Computed values

We ran PET-MAD-S 1.6 (machine-learned potential) on MgTl2Cl4 (#12) and found that its bulk elastic modulus is 19 GPa.